With GGA-PBEsol, we obtain for MoCu5 (P6322, No. 182) (remark: doubtful: it includes the strain energy of another functional's geometry) a formation energy per atom of 0.3 eV per atom.

With GGA-PBEsol, we obtain for TiCo4Al8 (I4/mmm, No. 139) a formation energy per atom of -0.5 eV per atom.

Calculations on Co4SiGe3 (Cm) with r2SCAN+rVV10 yield a formation energy per atom of -0.2 eV per atom.

With r²SCAN, we obtain for wurtzite SiGe (P63mc) a formation energy per atom of 0.0 eV per atom.